Computed values

At the hybrid DFT (HSE06) level, BaN₄O₄Si₄Sr (space group P1) shows a calculated energy band gap of 5.8 eV.
At the DFT (r2SCAN) level, Zn2GeS4 (space group I-4) shows a calculated energy band gap of 2.4 eV.
At the GW (G₀W₀@r²SCAN) level, Hf3O3N2 (space group Cmcm) shows a calculated energy band gap of 5.0 eV.
According to GW (G₀W₀@r²SCAN), Al2Si2O7 (space group C2/c) has a calculated energy band gap of 8.9 eV.
At the hybrid DFT (HSE06) level, B1 gallium nitride shows a calculated energy band gap of 1.9 eV. Measurements on GaN (2H, P63mc) find a band gap of 3.4 eV.
At the DFT (r2SCAN) level, Ba₃FeO₇Sb (space group Cmcm) shows a calculated energy band gap of 1.7 eV.
According to hybrid DFT (HSE06), O₁₃V₇ (space group P-1) has a calculated energy band gap of 1.3 eV.
At the DFT (r2SCAN) level, NiP₂Zr (space group P4/nmm) shows a calculated energy band gap of 0.0 eV.
According to hybrid DFT (HSE06), BiNiO₄ (space group I4₁md) has a calculated energy band gap of 1.5 eV.
At the DD-r²SCANH level, C4S2F12 (space group P21/c) shows a calculated energy band gap of 8.7 eV.
According to hybrid DFT (HSE06), BeCa₂N₂ (space group C2/m) has a calculated energy band gap of 2.3 eV.
According to hybrid DFT (HSE06), AsPSiZn (space group Cc) has a calculated energy band gap of 1.8 eV.
At the hybrid DFT (HSE06) level, Sr3Sc4O9 (space group R3) shows a calculated energy band gap of 5.1 eV.
At the hybrid DFT (HSE06) level, OsSn (space group P2₁3) shows a calculated energy band gap of 0.6 eV.
At the hybrid DFT (HSE06) level, La₂O₆PdZn (space group P2₁/c) shows a calculated energy band gap of 2.9 eV.
According to r²SCAN+rVV10, GdRhZn₄ (space group F-43m) has a calculated energy band gap of 0.4 eV.